Computed values

an As dangling bond (backed by one As, one Ga and one In) with added OH near the interface of Al2O3 on As-terminated In0.5Ga0.5As(001) (0.9 Å inside the In0.5Ga0.5As from interface 1, where its top As-terminated (001) surface meets Al2O3) was studied in HISS (remark: one site in one model; one charge is only metastable; a lower structure may be missing; the passivant also bonds to other atoms; the passivant doesn't stay bonded at the defect; the defect moves or rebonds away from this site; a nearby site is lower; a lower state of another sort isn't counted; the same calculation in HSE06 missed its lab check), where its Fermi level position above the In0.5Ga0.5As VBM where the stable charge state changes between 0 and -1 equals -0.19 eV.